## ordered TlAgSe1.5S0.5 in C2
r2SCAN+rVV10 results
zz component of the Tl electric-field-gradient tensor in its principal axis system: 4.12 ×10²¹ V/m²
asymmetry parameter η of the Tl EFG tensor: 0.39
zz component of the Ag electric-field-gradient tensor in its principal axis system: -5.32 ×10²¹ V/m²
asymmetry parameter η of the Ag EFG tensor: 0.99
zz component of the S electric-field-gradient tensor in its principal axis system: -8.36 ×10²¹ V/m²
asymmetry parameter η of the S EFG tensor: 0.71

## AgS3ScSn in Cmcm
DFT (r2SCAN) results
Ag–S nearest-neighbor distance: 2.41 Å
Sc–S nearest-neighbor distance: 2.58 Å
Sn–S nearest-neighbor distance: 2.61 Å

## CdThF6 in Fm-3m
DFT (r2SCAN) results
number of electrons in occupied 2p states per F atom: 5.5
VBM-referenced center of mass of the occupied F 2p partial DOS: -1.55 eV

## molybdenum iron boride in P4/mbm
DFT (r2SCAN) results
log-log slope of magnetic moment versus volume: 1.29
bulk modulus of elasticity: 286 GPa